{"formula": "O2 on Mo(110) precovered with 3/4 ML O", "xc": "the mean of r2SCAN and BEEF-vdW", "remark": "may be unconverged", "work function before O2 arrives [eV]": 6.04}
{"formula": "O2 with 3/4 ML coadsorbed oxygen on a Co(0001)-supported Os monolayer at +8% strain", "xc": "the mean of r2SCAN and BEEF-vdW", "remark": "may be unconverged", "work function before O2 arrives [eV]": 6.23}